DFT results

crystal & space group & case & functional & remark & result \\
\hline
monoclinic Hf₂Zr₂RuRh₃ & Pm, No. 6 & 20% unlike-species pairs, Amm2 ordering & HSE & doubtful: it includes the strain energy of another functional's geometry & total energy with respect to the Amm2 configuration with 40% unlike-atom pairs 34.21 meV/atom \\
triclinic C₃H₃N₇Se₃ & P-1, No. 2 & - & LDA & doubtful: it includes the strain energy of another functional's geometry & formation energy per atom 0.12 eV per atom \\
orthorhombic FeCoPtMn₅ & Pmm2, No. 25 & - & GGA-PBEsol & doubtful & net magnetic moment μ 0.17 μB/atom \\
orthorhombic Zr₅In₃ & Cmmm, No. 65 & - & HSE & - & cell volume per atom 22.2 Å^3/atom \\
cubic SbSe₂ & Pa-3, No. 205 & - & rev-vdW-DF2 & - & density of states N(E) averaged over approximately E_F ± 0.4 eV 0.816 states/eV per atom; energy relative to the C2/m phase 195.8 meV/atom \\
monoclinic Ni₅Co₂Ag₄ & Cm, No. 8 & - & GGA-PBEsol & - & formation energy per atom 0.28 eV per atom \\
trigonal Y₂InGaC₂O₂ & P3m1, No. 156 & - & HSE & - & calculated VBM–CBM gap 2.28 eV \\
rhombohedral PuPt & R-3m, No. 166 & - & GGA-PBEsol & not the ground state; without LO-TO splitting & highest optical phonon frequency at Γ 133 cm^-1 \\
orthorhombic TaPt₆Pb & Amm2, No. 38 & (100) biaxial strain, ε_∥ = +1%, ε_⊥ = 0 & HSE & - & density of states N(E) averaged over approximately E_F ± 0.4 eV 0.372 states/eV per atom \\
tetragonal La₄Pb₂O & I4/mmm, No. 139 & - & r²SCAN & - & density of states N(E) averaged over approximately E_F ± 0.2 eV 1.172 states/eV per atom \\
Fe3Pt4Al & Pmmm & - & HISS & - & density of states N(E) averaged over approximately E_F ± 0.2 eV 0.278 states/eV per atom; spin polarization P close to the Fermi level -29.27 %; maximum site-projected spin moment 3.451 μ_B \\
orthorhombic Ge₃Si₃C₂ & Pmm2, No. 25 & - & r²SCAN & - & median ħω of optical transitions 4.604 eV \\
tetragonal YScRh₂Te₂ & P-4m2, No. 115 & - & MS2 & - & cell volume per atom 21.4 Å^3/atom \\
As2Se3 & - & sheet, +2.4% biaxial strain in its plane & r²SCAN & - & average distance from each atom to its closest neighbor 2.477 Å; vertical height h between the lowest and highest atoms 5.747 Å; minimum first-shell distance around Se 2.389 Å; maximum distance from Se to its first-shell neighbors 2.863 Å \\
Cd2InTaO6 & R3 & - & r²SCAN & - & mass density 8.153 g/cm3; average distance from each atom to its closest neighbor 2.050 Å; lattice parameter a 5.538 Å; c-axis lattice parameter 14.18 Å; first-shell ⟨d⟩ at the Cd site 2.300 Å \\
CrPS2 & C2/m & - & r²SCAN & - & formation energy per atom -0.31 eV per atom \\